Simulation summary

compound  space group  case  functional  remark  result
Sr8NiFe6RhO24  Pm-3m  -  r2SCAN  -  E(lowest non-FM order) − E(FM) 19 meV per magnetic atom
Pd2Cu10AgAu11  P4/mmm  -  r2SCAN  -  V/N 15 A^3/atom
K9Sc6Sb7Se24  C2/m  (001) face  r²SCAN+rVV10  may be polar  surface energy γ 0.6 J m-2
Mn7Si2B6  I-4m2  -  r2SCAN  -  γ (most stable face and termination) 1.86 J m-2; work function ϕ of the energetically favoured termination of the easiest-to-form crystal face 4.97 eV; Si fraction of the lowest-energy surface in top view 88 %